Crystal  Space group  Case  Method  Remark  Result  observed
AlBN2  -  carbon substituting for nitrogen (next to 2 B) in a sheet, substituted fraction x = 1/16  HSE06  -  electron affinity 3.52 eV  -
Co3Fe (111)  Pm-3m  t_film = 6.0 Å  PBEsol  doubtful  density of states within about 0.2 eV of the Fermi level 1.046 states/eV per atom  -
ordered K4Sb2.5P0.5  Cm  -  PBE  -  density of states within about 0.4 eV of the Fermi level 0.304 states/eV per atom; energy of mixing from K4Sb3 and K4P3 in the Cmcm structure 15.69 meV/atom  -
LiPd2Sb  Fm-3m  neutral lithium-site vacancy, supercell size: 32 atoms  LDA  -  density of states within about 0.4 eV of the Fermi level 0.450 states/eV per atom  -
LaZnSbO (100)  P4/nmm  t_film = 4.2 Å  PBEsol  -  calculated band gap 0.53 eV  -
YRu2P2 (100)  I4/mmm  t_film = 4.0 Å  AM05  -  density of states within about 0.2 eV of the Fermi level 0.773 states/eV per atom  -
Co2Si  Pnma  Ni substituting for Co (site 1 of 2), 1 in 16  PBEsol  -  substitution energy -0.11 eV  -
TiO2 (010)  Pnma  t_film = 3.8 Å  PBE+U  -  surface energy 0.40 J/m²  TiO2 (rutile, P42/mnm): mean surface energy = 2.2 J/m² (surface enthalpy)
LaRu2As2 (100)  I4/mmm  t_film = 8.4 Å  r²SCAN  -  density of states within about 0.2 eV of the Fermi level 0.651 states/eV per atom  -
In2Al3As4P  Imm2  -  r²SCAN  doubtful: it includes the strain energy of another functional's geometry  energy of mixing from In2Al3P5 and In2Al3As5 in the Imm2 structure 0.885 meV/atom  -
D019 MoCo3 (10-10)  -  t_film = 4.4 Å  PBE  -  surface energy 2.70 J/m²  -
karrooite (MgTi2O5)  Cmcm  (001)-oriented surface, t_film = 10.0 Å  r²SCAN  -  calculated smallest direct gap 3.057 eV  bulk MgTi2O5 (pseudobrookite, Cmcm): band gap = 3.4 eV